The (010) surface of Sc6Zn5Si (Cmmm) (7.0 Å film) was studied in PBEsol, where its surface energy per unit area equals 1.46 J/m².

Within PBEsol, Pd substituting for Ti in CaTi2O4 (Cmcm) (1 in 12) is found to have a density of states within about 0.4 eV of the Fermi energy of 0.363 states/eV per atom.

the (100) In3MgBa surface (I-4m2) (7.2 Å film) was studied in mTASK, where its workfunction equals 3.14 eV.

Neutral carbon in an interstitial position (C_i) in CuIr3 (C2/m) (36-atom cell) was studied in PBEsol, where its density of states within about 0.4 eV of the Fermi energy equals 0.856 states/eV per atom.